Computed values

TiV3Mo4Pd4 (I4mm) | r2SCAN meta-GGA | crystal density 9.431 g/cm³ | mean nearest-neighbour distance 2.614 Å | lattice parameter a 4.413 Å | c 18.27 Å | average bond length from V to its 14 closest atoms 2.845 Å | average bond length from Ti to its 14 closest atoms 2.862 Å